{"formula": "amorphous SiO2 with 4.1×10¹⁴ OH/cm²", "case": "reaction OH* + BuSH → SBu* + H2O (BuSH = butanethiol), 1.45 nm² cell", "xc": "ωB97M-V//r²SCAN+rVV10", "remark": "not checked against measurements; one patch of a glass that a learned potential made; the slab has a lower form", "reaction energy to the adsorbed products, relative to the separated reactants [eV]": 0.11, "ΔE_rxn (separated reactants → separated products) [eV]": 0.28, "energy of desorption of the volatile product [eV]": 0.17}
{"formula": "hydroxylated m-HfO2(-111) with terminal and bridging OH coverages of 2.3 and 2.3 nm⁻²", "case": "Si atom (bonded to 3 H and N, and to 2 O of the surface) of intact adsorbed trisilylamine, coverage 0.76 per nm²", "xc": "r²SCAN+rVV10", "min. Si-H bond distance [Å]": 1.51, "longest Si–H bond length [Å]": 1.68, "bond length d(Si-N) [Å]": 1.90, "shortest adsorbate–surface Si–O distance [Å]": 1.83, "distance from Si to the farthest surface O atom bonded to it [Å]": 1.90, "height above the topmost non-hydrogen atom of the adsorbate-free surface [Å]": 0.4}
{"formula": "Mo solute at the Ir Σ5(310)[001] STGB (fcc)", "case": "substituting for Ir, 4.28 solute atoms per nm²", "xc": "PBEsol + Landauer transport", "remark": "the same calculation in r2SCAN missed its lab check on pure metals' clean boundaries; may not be converged", "Δγ_GB (specific resistance change from the clean GB) [fΩ m²]": 0.165, "AR [fΩ m²]": 0.949, "mean reflection coefficient for electrons [%]": 66.1, "conductance per area from the Landauer formula [×10¹⁵ S/m²]": 0.6969}
{"formula": "amorphous Ga2O3", "case": "O atom (bonded to 3 Ga; 2.77 Å from the defect) (the higher in coupling of 2 such) at an O vacancy holding one H (charge +1; as H on metal; the missing O was bonded to 4 Ga; nearest metals Ga at 1.8 Å, Ga at 2.1 Å, Ga at 2.2 Å, Ga at 2.3 Å and Ga at 3.4 Å)", "xc": "r2SCAN", "remark": "such values missed their lab check; a learned potential made the glass", "¹⁷O QCC (C_Q) [MHz]": 5.44, "quadrupole asymmetry parameter η": 0.43}
{"formula": "pristine ruthenium (0001) substrate", "case": "O atom (in O2Ru; bonded to Ru) of reacted RuO4 (split into O2Ru (on Ru) and 2 × O (on Ru)), coverage 0.99 per nm²", "xc": "PBEsol ΔSCF on r²SCAN+rVV10 geometries", "remark": "its lab check passed, but had no case like this; other products may be lower", "oxygen 1s electron binding energy below the Fermi level after calibration against a single experimental peak [eV]": 529.49}
{"formula": "bare C54-TiSi2(001)", "case": "surface Ti atom (bonded to 8 Si, and to Br of the adsorbate; level with the adsorbate-free surface's top heavy atom) beside intact adsorbed HBr, coverage 0.64 per nm²", "xc": "RPBE ΔSCF on r²SCAN+rVV10 geometries", "remark": "its lab check passed, but had no case like this; the thin slab distorts; the surface is metastable, as it has a lower form; its calibration, in a metal, may not carry over; at best metastable, as a reacted form is lower", "titanium 2p3/2 electron binding energy below the Fermi level after calibration against a single experimental peak [eV]": 453.86}
{"formula": "N2 as a molecular interstitial in an amorphous oxide with cation composition In:Zn = 1:2", "case": "at a site beside a void where it rests at charge 0 as an N2 molecule, with N bonded to no metal, and N bonded to In at 2.45 Å, Fermi level at the conduction band minimum, against N2 gas", "xc": "HISS", "remark": "a learned potential made the glass; not checked against measurements; without dispersion; one site in one model", "E_form, charge state 0 [eV]": 1.30}
{"formula": "F interstitial in 2:2:1 (In:Ga:Zn) amorphous In-Ga-Zn oxide", "case": "at a site where it rests at charge -1 as a fluoride ion, with F bonded to In at 2.13 Å, In at 2.14 Å, Fermi level at the conduction band minimum, against ½F2", "xc": "DD-PBE0", "remark": "a learned potential made the glass; not checked against measurements; one site in one model", "E_form, charge state -1 [eV]": -3.64}
{"formula": "the aqueous cleavage of the Si-Br bond of SiH3-Br by F⁻", "case": "3 further explicit waters, etchant at 1 mol/L, associative path", "xc": "ωB97M-V/C-PCM//B3LYP-D4", "remark": "this method missed its lab check", "relative Gibbs energy of the pre-reactive complex (25 °C, separated reactants as zero) [kJ mol⁻¹]": 33.8, "G(adduct intermediate) − G(separated reactants) at 25 °C [kJ mol⁻¹]": -55.6, "ΔG(separated reactants → product complex) at 25 °C [kJ mol⁻¹]": -70.6}
{"formula": "gaseous In(PH3)⁺", "case": "singlet, cation of: (phosphine)indium", "xc": "ωB97X-D3(BJ)", "zero-point energy [eV]": 0.707, "ω_min (harmonic) [cm^-1]": 158, "harmonic wavenumber of the highest-frequency mode [cm^-1]": 2526}
{"formula": "monoclinic zirconium oxide", "case": "Si_O, on the 4e site with 3 Zr + 1 O neighbours at a mean 2.21 Å", "xc": "r²SCAN with HSE06 band edges", "remark": "the host's gap may be too narrow; the carriers probably lie mostly on the host's atoms", "E(0/2-) - E_VBM [eV]": 4.51, "E_CBM - E(0/2-) [eV]": 0.70}
{"formula": "hydrogen-terminated diamond (111) surface with one H on each surface C", "case": "band of the antisymmetric Si-C stretch of CH3 bonded to Si (mixed with the rock of CH3 bonded to Si; 2 modes per cell) at the reacting site after the step C-H* + SiMe3(NMe2) → C-SiMe3* + HNMe2, 0.9 nm² cell", "xc": "PBEsol", "remark": "not checked against measurements; the product may have lower forms; rough, from few k-points", "I_IR per cell (in-plane, x + y) [km/mol]": 43}
{"formula": "HfZrO4", "sg": "P21", "case": "Ti on Zr's site, an ordered alloy", "xc": "HSE06", "nearest-neighbour Ti–O distance, charge state -2 [Å]": 2.15, "magnitude of the Ti displacement from its lattice site for defect charge -2 [Å]": 0.07}
{"formula": "low-density amorphous structure of InGaZnO4 at 5.24 grams per cubic centimetre", "case": "Ga atom (bonded to 4 O; 3.40 Å from the defect) at an O vacancy holding one H (charge -1; as H on metal; the missing O was bonded to 2 In and 2 Zn; nearest metals In at 1.7 Å, Zn at 1.8 Å, In at 2.1 Å, Zn at 2.3 Å and Ga at 3.4 Å)", "xc": "r2SCAN", "remark": "not checked against measurements; a learned potential made the glass; it may ionize in a larger cell; metals trap two of the electrons, and in HSE06 such forms are almost never as stable as charge +1; without the cell's charged background, about 0.2 eV higher per unit of positive charge; with the core hole its sign may differ", "Ga 1s XPS binding energy shift (initial-state approximation) referenced to the mean of all Ga sites in the defect-free film [eV]": 0.03, "defect-induced initial-state shift in the Ga 1s binding energy of the same atom [eV]": -0.14}
{"formula": "Ge(OEt)4 adsorbed on hydroxylated α-Al2O3(0001), with 15.3 bridging OH per nm²", "case": "coverage 0.73 per nm², intact", "xc": "r²SCAN+rVV10", "surface distortion energy [eV]": 0.05, "deformation energy of the adsorbate [eV]": 0.10, "interaction energy between the deformed adsorbate and the deformed surface [eV]": -1.30, "E_c^nl contribution to E_ads [eV]": -0.64}
{"formula": "phosphosilicate glass (PSG) with P:Si = 1:8 (Si32P4O74 model)", "case": "one Ar atom", "xc": "r²SCAN on r²SCAN+rVV10 geometries", "remark": "not checked against measurements; the glass is a bond-switching model", "E(host + gas) − E(host) − E(free gas) at the most stable site (median of 5 cells) [eV]": -0.04}